Calculated properties

| formula | system | method | remark | result |
|---|---|---|---|---|
| aqueous cleavage of the Si-H bond of SiH2(CH3)-H (a cluster model of hydrogen-rich SiC or SiCO) by HF | direct mechanism with no adduct intermediate, 3 additional explicit waters, etchant concentration 1 mol/L | DLPNO-CCSD(T)/CBS//B3LYP-D4 plus ωB97M-V/SMD solvation | this method missed its lab check; the change with temperature is unreliable | per-bond log10 TST rate (rate in s⁻¹) for 1 M etchant at T = 80 °C -4.7 |
| hydroxylated (111) surface of bixbyite-type In₂O₃, bearing 3.4 bridging OH groups per square nanometre | reaction O-H* + O-InCl2* → (O)2InCl* + HCl (later ligand exchange; following O-H* + InCl3 → O-InCl2* + HCl; the grafted In is bonded to one O and one OH of the surface), 1.78 nm² surface cell | RPBE//r²SCAN+rVV10 | not checked against measurements | reaction energy ΔE_r to the isolated products 2.17 eV; ΔE_rxn (separated products, best site found) 1.71 eV; surface reaction energy excluding product desorption 2.16 eV; energy required to desorb the gaseous product 0.00 eV |
| diamond (C) | nearest-neighbor Al_C–O_C pair, q = 0, point group Cs | RPBE at r²SCAN's lattice | - | ⟨d(O–C)⟩ over 2 C neighbors of the defect O 1.464 Å |
| amorphous In-Zn oxide (In:Zn = 1:1) | O atom (bonded to 3 In and 1 Zn; 2.87 Å from the defect) at an O vacancy holding one H (charge +1; as H on metal; the missing O was bonded to 3 In and 1 Zn; nearest metals Zn at 1.8 Å, In at 2.2 Å, In at 2.3 Å, In at 2.8 Å and In at 2.9 Å) | LAK on r²SCAN geometries | such values missed their lab check; a learned potential made the glass | ¹⁷O quadrupole coupling constant (C_Q) 1.00 MHz |